Simulation summary

## orthorhombic Al₁₂NiRu (space group No. 38), neutral antisite ruthenium on the aluminum sublattice (next to 10 Al and 1 Ru), 42-atom cell, μi = μi(pure element)
LDA results
remark: doubtful: it includes the strain energy of another functional's geometry
formation energy: -1.66 eV